BN (space group F-43m), vacancy of B, charge 0, spin 3/2, about Td symmetry
functional: r2SCAN on HSE06 geometries
summed spin population Σρ(B): -0.07 electrons
summed spin population Σρ(N): 3.07 electrons